Formula & Symmetry & Method & Atomic volume [Å^3/atom] \\
\hline
GaIn$_5$As$_6$ & Pmm2, #25 & DFT-r2SCAN & 27.5 \\